Simulation summary

Q: What does r2SCAN meta-GGA give for a free-standing 1.19 nm thick (110) film of ScAl in Pm-3m (5 atomic layers)?
A: The relaxed interlayer distance between layers 1 and 2 from the top is 2.414 angstrom, the relaxed interlayer distance between layers 2 and 3 from the top is 2.408 angstrom and the relaxed interlayer distance between layers 3 and 4 from the top is 2.408 angstrom.